In$_{3}$PtPu$_{3}$Ge$_{2}$ (P$\bar{6}$2m) by r2SCAN meta-GGA -> electronic DOS at the Fermi energy 0.79 per eV per atom
Ba$_{8}$PN$_{3}$Br$_{4}$ (R$\bar{3}$m) by r²SCAN+rVV10 -> average net Bader charge per Ba atom 1.34 e, average net Bader charge per P atom -1.80 e, average net Bader charge per N atom -1.88 e, average net Bader charge per Br atom -0.83 e